Simulation summary

* KNi₅Cu₃ [P3]: r²SCAN computed band gap 0.00 eV